infinite-layer barium cuprate / BLYP / atomic volume: 16 Å³/atom